Calculated properties

We ran r2SCAN on La5YAu4Zn2 intermetallic (space group I4mm, #107) and found that its formation energy is -0.68 eV per atom.